DFT results

bare W(110) slab, 1-octanethiol adsorbed, 1.48 nm² supercell; r²SCAN+rVV10; shortest S–W distance between the molecule and the surface (S in the molecule, W in the surface): 2.42 Å; adsorbate net charge from Bader analysis: -0.31 e